Calculated properties

r2SCAN predicts that InGa3N2AsP (#8) has a volume of 17 Å3/atom.